formula & space group & case & functional & remark & result \\
\hline
CoO (cobalt monoxide) & P6$_{3}$mc & (10$\bar{1}$0) surface plane, 4.7 Å thick film & r2SCAN meta-GGA & not the ground state; doubtful: it includes the strain energy of another functional's geometry & specific surface energy 0.1 J m⁻² \\
V6Ni7 & R-3m & neutral V vacancy (14-fold site), 52-atom cell, Ni-rich & MACE-MPA-0 (machine-learned potential) & - & E$_{f}$ 2.0 eV \\
CdCuSi$_{2}$Ti$_{3}$Zn$_{2}$ & Amm2 & - & r2SCAN meta-GGA & - & E$_{f}$ -0.3 eV atom⁻¹ \\
SnO & Pca21 & sheet, 1 layer & r2SCAN+rVV10 & - & orientationally averaged effective hole mass (harmonic average) 0.927 m_0 \\
CaPtPdAl2 & P4/nmm & neutral Ca interstitial, 30-atom cell & SOGGA & - & density of states within about 0.4 eV of the Fermi energy 0.451 states/eV per atom \\
intermetallic AuCu$_{4}$Sn & F$\bar{4}$3m & neutral $\mathrm{Au_{Sn}}$ defect, 24-site supercell, all Δμ = 0 relative to the elemental phases & r2SCAN+D3(BJ) & doubtful & E$_{f}$ 0.0 eV \\
Ge$_{3}$Si & Pmm2 & (010) surface plane, slab thickness 19.5 Å, H-passivated & r2SCAN meta-GGA & - & electron affinity 3.7 eV \\
intermetallic Nb$_{2}$Pd$_{9}$In & P4/mmm & $\mathrm{Pt_{Pd}}$ defect (site 4 of 4), 1/18 substitution & OFR2 & - & density of states within about 0.4 eV of the Fermi energy 0.771 states/eV per atom \\
PdSe (palladium(II) selenide) & R3m & (11$\bar{2}$0) surface plane, 15.9 Å thick film & r2SCAN meta-GGA & - & density of states within about 0.2 eV of the Fermi energy 0.372 states/eV per atom \\
α-mercuric sulfide & - & $\mathrm{Cr_{Hg}}$ defect, 1/12 substitution & rVV10 & - & energy of substitution 0.0 eV \\
CdCN$_{2}$ (cadmium cyanamide) & R$\bar{3}$m & (11$\bar{2}$0) surface plane, 12.3 Å thick film & r2SCAN meta-GGA & - & computed electronic band gap 2.5 eV \\
CdO$_{6}$TeTi & P312 & neutral $\mathrm{Cu_{i}}$ defect, calculated in a cell of 27 atoms & HSE06 hybrid DFT & doubtful & computed largest eigenvalue gap in the neighborhood of the Fermi level 0.704 eV \\
TaNb$_{2}$MoAs$_{4}$ (tantalum niobium molybdenum arsenide) & P1 & - & DFT (PBEsol) & - & density of states within about 0.4 eV of the Fermi energy 0.387 states/eV per atom; polycrystalline shear modulus in the Voigt-Reuss-Hill approximation 102.0 GPa; modulus of elasticity (Hill average) 258.8 GPa; highest phonon frequency at q = 0 for the cell used in the calculation 299.5 cm⁻¹; energy relative to the composition-weighted average of NbMoAs$_{2}$ and TaNbAs$_{2}$ in their Pc forms 1.247 meV atom⁻¹; Poisson's ratio from the Hill-averaged bulk and shear moduli 0.269 \\
intermetallic Ga$_{3}$Bi & P6$_{3}$/mmc & (10$\bar{1}$0) surface plane, 5.7 Å thick film & r2SCAN meta-GGA & - & vacuum work function 4.3 eV \\
intermetallic TiTaMo$_{2}$ & P4mm & (110) surface plane, 8.9 Å thick film & r2SCAN meta-GGA & - & mean nearest-neighbour distance 2.639 angstrom; distance between the top and bottom atomic planes of the slab 6.541 angstrom; smallest interatomic separation 2.583 angstrom \\
AsBaO$_{6}$V & P312 & (11$\bar{2}$0) surface plane, 10.0 Å thick film & HSE06 hybrid DFT & - & specific surface energy 0.1 J m⁻² \\
Y3NiIn2Ga3 & P-62m & (10-10) surface, 6.1 Å film & BEEF-vdW & doubtful: it includes the strain energy of another functional's geometry & specific surface energy 0.9 J m⁻² \\
CrRh2Ni5 & Pbam & neutral Ni vacancy (site 1 of 3), 32-atom cell & HSE06 hybrid DFT & - & density of states within about 0.4 eV of the Fermi energy 0.401 states/eV per atom; spin polarization near the Fermi level -14.14 %; largest single-site spin moment (m$_{max}$) 3.093 Bohr magnetons \\
IrCoNiAl3 & P3m1 & Ag substituting for Ni, 1 in 6 & MS-B86bl & - & density of states within about 0.4 eV of the Fermi energy 0.292 states/eV per atom; spin polarization near the Fermi level 21.41 %; net spin magnetization integrated over the cell 8.82 Bohr magnetons; largest single-site spin moment (m$_{max}$) 1.144 Bohr magnetons \\
PtCu3 & Pm-3m & Au substituting for Pt, 1 in 8 & rVV10 & - & density of states within about 0.4 eV of the Fermi energy 0.414 states/eV per atom \\
Rb$_{2}$NaRhBr$_{6}$ (rubidium sodium rhodium bromide) & P$\bar{3}$m1 & - & DFT (PBEsol) & - & cell volume per atom 33 Å³/atom \\
NiSe$_{2}$ (nickel diselenide) & - & $\mathrm{Br_{Se}}$ defect in a sheet, 3.12% Br doping & r2SCAN meta-GGA & - & electron affinity 5.2 eV \\
Ag2ClF2 & Fddd & Te substituting for Cl, 1 in 6 & DFT (PBEsol) & - & energy of substitution 0.7 eV \\
ScAl$_{2}$Si (scandium aluminum silicide) & I$\bar{4}$m2 & - & OFR2 & - & density of states within about 0.4 eV of the Fermi energy 0.362 states/eV per atom \\